Mg2As2O5 (space group P-1)
functional: r2SCAN
elastic modulus c11: 152 GPa
elastic modulus c12: 31.5 GPa
elastic modulus c13: 46.1 GPa
elastic modulus c22: 77.3 GPa
elastic modulus c23: 35.4 GPa
elastic modulus c33: 103 GPa

AsNi₂O₆Zn (space group P1)
functional: r2SCAN+U
elastic modulus c45: 1.5 GPa
elastic modulus c46: -3.7 GPa
elastic modulus c56: 18.8 GPa

Ca₉Co₄O₂₄Y₃ (space group P1)
functional: r2SCAN+U
elastic modulus c24: -6.6 GPa
elastic modulus c25: -21.0 GPa
elastic modulus c26: -2.3 GPa
elastic modulus c34: -8.2 GPa
elastic modulus c35: -1.0 GPa
elastic modulus c36: -14.3 GPa

Zr3Pt3ZnAl2 (space group Amm2)
functional: r2SCAN
elastic modulus c44: 72.1 GPa
elastic modulus c55: 88.3 GPa
elastic modulus c66: 87.9 GPa